Simulation summary

A Ge atom occupying a Hf lattice site (Ge_Hf) in ordered Hf0.5Zr0.5O2 [Pc] (total magnetic moment 1 μB for q = -1 and 0 μB for q = -2) was studied in HISS (remark: one charge is never the lowest (negative U); the host also self-traps holes; such values missed their lab check), where its vertical transition energy for radiative hole capture, initial charge state -2 equals 2.87 eV and its optical ionization energy (vertical) for hole detrapping from charge -1 equals 5.66 eV.
Within r²SCAN, an O vacancy near the interface of amorphous La2O3 on amorphous SiO2 (4.9 Å into the amorphous La2O3 from interface 2, at a site bonded to 4 La) (remark: one site in one model; the glass itself may hold the carrier; the same calculation in HSE06 missed its lab check) is found to have a thermodynamic charge-state transition energy (+1/0) measured from the valence band top of amorphous La2O3 of 3.57 eV.
Within HSE06 on r²SCAN+rVV10 geometries, Zn/O co-substituted wurtzite Al0.67Sc0.33N (4.17% of cation sites Zn, 4.17% of anion sites O) (stress-free, single Al30Sc16Zn2N46O2 special quasirandom structure, lowest-barrier path found without constraints for polarization reversal in 48 formula units) is found to have a theoretical energy gap (at the transition state) of 4.1 eV.
Within r²SCAN on HSE06 geometries, a Ti–Si defect pair (Ti_Hf–Si_Hf) in hafnium orthosilicate [I41/amd] (charge -1, spin 1/2, about Cs symmetry, nucleus: Ti with 7 O at 1.97 to 2.21 Å, part of the defect and with the most spin) is found to have a N↑ − N↓ in the atom's Voronoi cell of 0.918 electrons.
Within PBEsol ΔSCF on r²SCAN+rVV10 geometries, an O atom (in C7H12HfNO; bonded to H and Hf, and to La of the surface; accepting an H bond from O) of the adsorbed product of the step O-Hf(C5H5)(NMe2)2* + H2O → O-Hf(C5H5)(NMe2)(OH)* + HNMe2 (earlier: HfCp(NMe2)3 binds at O-H and loses NMe2 as HNMe2) on (0001)-oriented hexagonal La2O3 with a hydroxylated surface carrying 10.0 OH sites per nm² (at a coverage of 0.83/nm²) (remark: not checked against measurements; one of several forms of this termination; the surface is metastable, as it has a lower form; the product may have lower forms; a little less sure, as it converged slowly) is found to have a XPS chemical shift of O 1s vs. O bonded to 2 H in H2O(g) of -4.85 eV.
The band of the O-H stretch of OH bonded to Si (one mode per cell) at the reacting site before the step Sn-O-H* + HfCl4 → Sn-O-HfCl3* + HCl (earlier: SnCl4 binds at O-H and loses Cl as HCl, then H2O replaces the grafted group's Cl with OH, releasing HCl (three times)) on hydroxylated α-cristobalite SiO2(101) (single silanols, 4.9 OH/nm²) (1.6 nm² supercell) was studied in rev-vdW-DF2 (remark: not checked against measurements), where its per-cell infrared absorption intensity for light polarized normal to the surface equals 6.9 km/mol.
A Ti–Ge defect pair (Ti_Ga–Ge_Ga) in beta-gallia [C2/m] (charge +1, spin 1/2, on the Ga site with 4 O at a mean 1.84 Å and the Ga site with 6 O at a mean 2.00 Å, about C1 symmetry, nucleus: Ti with 6 O at 1.96 to 2.13 Å, part of the defect and with the most spin) was studied in DD-PBE0 on HSE06 geometries (remark: transition-metal guests' couplings missed their lab check; much of the isotropic part may be the PAW potential's error; the orbital term is left out, and may be large), where its isotropic HFCC of titanium-47 equals 43.2 MHz.
a single interstitial La atom in a-Zr2Al2O7 (EF at midgap) was studied in PBEsol on r²SCAN geometries (remark: not checked against measurements; a learned potential made the glass), where its lowest-energy charge state equals 3 e.